Calculated properties

DD-r2SCAN gives the F-H pair (Fᵢ–Hᵢ) in bixbyite indium(III) oxide (charge-state-specific ground-state geometry) (remark: the supercell may bias an open shell's anisotropy; not checked against measurements) a slope of the formation energy with tensile biaxial strain in the (001) plane (charge +1, Fermi level at the valence band top, minimum over orientations) of -198 meV/%, a slope of the formation energy with tensile biaxial strain in the (001) plane (charge +1, Fermi level at the valence band top, maximum over orientations) of -68 meV/%, a slope of the formation energy with tensile strain under uniaxial stress along [110] (charge +1, Fermi level at the valence band top, minimum over orientations) of -82 meV/% and a slope of the formation energy with tensile strain under uniaxial stress along [110] (charge +1, Fermi level at the valence band top, maximum over orientations) of 7 meV/%.
HSE06 ΔSCF on r2SCAN geometries predicts that a Ga atom (with a share of the trapped electrons; neighbours O at 1.87, 1.89 and 1.94 Å; nearest metal In at 2.65 Å; 4.68 Å from the defect) at interstitial H (charge -1; as a hydroxyl; nearest metals Ga at 2.3 Å, In at 2.5 Å, In at 2.7 Å, In at 2.9 Å and Zn at 3.2 Å) in amorphous In-Ga-Zn-O (In:Ga:Zn = 2:2:1) (remark: not checked against measurements; a learned potential made the glass; metals trap two of the electrons, and in HSE06 such forms are almost never as stable as charge +1; without the cell's charged background, about 0.2 eV higher per unit of positive charge) has a core-level Ga 2p binding-energy shift (relative to its element's mean in the defect-free film) of -0.42 eV.
PBEsol (partly with r2SCAN force constants) + T-matrix and Boltzmann transport predicts that Si-site Au (Au_Si) in 3C-silicon carbide (neutral charge state, spin moment 3 μB, defect density 1×10²⁰ cm⁻³) (remark: the same calculation in r2SCAN missed its lab check; leaves out scattering by the defect's spin or reorientation; from a small supercell, whose images affect the defect strongly) has a lattice thermal conductivity at 300 K (free paths limited by boundaries to 20 nm) of 29.7 W/(m K), a lattice thermal conductivity at 300 K (free paths limited by boundaries to 100 nm) of 66.0 W/(m K) and a lattice thermal conductivity at 300 K (free paths limited by boundaries to 1000 nm) of 104 W/(m K).
B2GP-PLYP-D3(BJ)//ωB97X-D3(BJ) gives the gas-phase dissociative ionization e⁻ + Si(NH2)(NMe2)2 → Si(NH2)(NMe2) + NMe2⁺ + 2 e⁻ (remark: not checked against measurements; a ground state's spin is unsure; the ion is taken intact, though it has a lower isomer) a thermochemical threshold energy at 0 K of 10.68 eV.
HSE06 hybrid DFT predicts that the Si-O pair (Si_Hf–Oᵢ) in monoclinic hafnia in P2₁/c (charge-state-specific ground-state geometry) (remark: not checked against measurements) has a change in formation energy at a hydrostatic volume change of -1.5% (charge 0) of 111 meV, a change in formation energy at a hydrostatic volume change of +1.5% (charge 0) of -97 meV, a change in formation energy at -2% biaxial strain in the (001) plane (charge 0) of -155 meV, a change in formation energy at +2% biaxial strain in the (001) plane (charge 0) of -58 meV, a change in formation energy at -1% strain under uniaxial stress along [100] (charge 0) of -27 meV and a change in formation energy at +1% strain under uniaxial stress along [100] (charge 0) of 32 meV.
rev-vdW-DF2 gives NH2 adsorbed on bare Rh(111) (coverage 1.01 per nm², intact) a shortest bond from adsorbate N to surface Rh of 2.06 Å.
LAK on r2SCAN geometries gives an O atom (bonded to 2 Ga and 2 Zn; 2.94 Å from the defect) at an O vacancy (charge +2; the missing O was bonded to 1 Ga and 3 Zn; nearest metals Zn at 2.2 Å, Zn at 2.4 Å, Ga at 2.4 Å, Zn at 2.6 Å and Ga at 3.1 Å) in amorphous In-Ga-Zn-O (In:Ga:Zn = 1:1:4) (remark: such values missed their lab check; a learned potential made the glass) a quadrupole coupling C_Q of ¹⁷O of 3.22 MHz.
r2SCAN-D4/SMD//B3LYP-D4 gives HF attack on a Si(OSiH₃)₂Cl-OSiH₃ cluster representing SiO₂ with Si–O bond rupture in aqueous medium (with 3 extra explicit water molecules and 1 M etchant, via an associative route) (remark: this method missed its lab check; a structure keeps a stray imaginary mode) a Gibbs energy of the second intermediate relative to the separated reactants (adduct, 25 °C) of 39.2 kJ/mol.